{"formula": "Na3Ca3GaP4", "sg": "P63mc", "xc": "r2SCAN", "frequency of the most intense Raman mode [cm^-1]": 157, "percentage contribution of the strongest mode to the total integrated Raman intensity": 48, "scattering efficiency of the strongest Raman line [×10⁻⁹ per cm per sr]": 1300, "Raman efficiency (total) [×10⁻⁹ per cm per sr]": 2800, "directionally averaged high-frequency permittivity": 6.70}
{"formula": "AgGaSnTe4", "sg": "I-4", "xc": "r2SCAN+rVV10 and r2SCAN", "largest thickness-shear coupling k² [%]": 1.4, "maximum e31,f of a clamped film [C m⁻²]": 0.23, "energy-harvesting figure of merit FOM_max [GPa]": 0.42}
{"formula": "triclinic VCl₅ (vanadium(V) chloride)", "sg": "P1̄", "xc": "r2SCAN+rVV10", "constant-volume specific heat capacity at 298 K [J/g·K]": 0.596}
{"formula": "cubic In₃O₈P₂", "sg": "I4̄3d", "xc": "r2SCAN", "remark": "signs depend on the cell's orientation", "d14 (SHG) [pm/V]": -2.09}